crystal & symmetry & functional & reflectance (450 nm) [%] & reflectance (550 nm) [%] & reflectance (633 nm) [%] & reflectance (650 nm) [%] \\
\hline
MgLi$_7$ & Fm-3m & r2SCAN meta-GGA & 75 & 79 & 90 & 91 \\
Al$_7$Mg$_{12}$Ca$_2$ & P-3 & r2SCAN meta-GGA & 78 & 77 & 76 & 75 \\
BiCaBa & I4/mmm & r2SCAN+rVV10 & 41 & 37 & 34 & 33 \\
Hf$_4$C$_2$SeS & P-6m2 & r2SCAN meta-GGA & 38 & 47 & 55 & 56 \\
Al$_3$MgLa$_2$ & R-3m & r2SCAN meta-GGA & 63 & 65 & 60 & 59 \\
Rh$_4$NiW$_3$ & I4/mmm & r2SCAN meta-GGA & 63 & 64 & 63 & 63 \\
Ag$_4$MgCa$_3$ & P4/mmm & r2SCAN meta-GGA & 72 & 78 & 80 & 81 \\
Au$_9$Pd$_3$La & C2/m & r2SCAN meta-GGA & 51 & 56 & 56 & 56 \\
WIr2Zn & P4/mmm & r2SCAN meta-GGA & 58 & 61 & 58 & 56 \\
Cu$_4$Ca$_3$Ge$_4$ & Immm & r2SCAN meta-GGA & 42 & 35 & 37 & 37 \\
KAu3Si2 & C2/m & r2SCAN meta-GGA & 42 & 48 & 50 & 50 \\
V6RhAl & Pm-3 & r2SCAN meta-GGA & 61 & 67 & 65 & 65 \\